1. freestanding ZrO2 membrane with (111) faces and 5 cation layers, derived from the monoclinic P21/c polymorph, after adsorption of 3 HCl per 49 Å² on each of the two surfaces: LDA on r2SCAN+rVV10 geometries (remark: not checked against measurements) surface energy (mean of both faces, relative to the crystal and free HCl at 0 K) -0.14 J/m2, energy relative to the bulk monoclinic (P21/c) phase and free HCl at 0 K -44.7 meV per cation, energy change from the bare film (per HCl taken up, negative if favorable) -1.711 eV